Within HSE06, phosphorus substituting for arsenic ($\mathrm{P_{As}}$) in Al$_8$SbAs$_7$ (F-43m) (an ordered alloy, on the 24g site with 4 Al neighbours at a mean 2.47 Å) is found to have a nearest-neighbour P–Al distance, charge state 0 of 2.39 Å and a P dopant offset from the lattice site at q = 0 of 0.00 Å.